{"compound": "CoPdNi2", "space_group": "I4/mmm", "method": "DFT-PBE", "cell length a [Å]": 3.649, "cell length c [Å]": 7.279, "ρ_calc [g/cm³]": 9.691, "average distance from each atom to its closest neighbor [Å]": 2.577}
{"compound": "IrCoNiSi6", "space_group": "No. 107", "method": "MACE-MPA-0 (machine-learned potential)", "elastic tensor component C44 [GPa]": 67.64, "Hill-averaged Poisson ratio": 0.373, "longitudinal wave velocity of the polycrystalline aggregate [km s⁻¹]": 6.171, "aggregate shear-wave velocity VS [km s⁻¹]": 2.775, "Debye temperature derived from elastic moduli [K]": 386.9}
{"compound": "La2YAlO6", "space_group": "No. 12", "method": "DFT-PBEsol", "harmonic mean of the directional hole effective masses [m0]": 1.354}
{"compound": "Zn2GaAl3O8", "space_group": "No. 166", "method": "DFT-PBE", "effective mass of electrons [m0]": 0.32}